First-principles data

crystal; space group; case; functional; calculated band-gap energy [eV]; experiment
BaCuAl; P4/nmm, tetragonal; -; r²SCAN+rVV10; 0.00; -
AgCuZnSnS4; I-42m, tetragonal; random-alloy phase; hybrid DFT (HSE06); 1.13; undoped AgCuZnSnS4 (phase not stated): band gap = 1.4 eV
CdxMg1−xSiAs2 (x = 0.643); I-42d, tetragonal; random-alloy phase; hybrid DFT (HSE06); 1.77; -
GaTe1−xSex (x = 0.886); P63/mmc, hexagonal; random-alloy phase; hybrid DFT (HSE06); 1.81; -
MgxZn1−xSe (x = 0.489); F-43m, cubic; random-alloy phase; hybrid DFT (HSE06); 2.97; -
Ag2PtBr8; C2/m, monoclinic; -; r²SCAN+rVV10; 1.09; -
ZnS0.923O0.077; F-43m; random alloy; hybrid DFT (HSE06); 2.92; -
Zr3IBr7; P3m1, trigonal; -; r²SCAN+rVV10; 0.89; -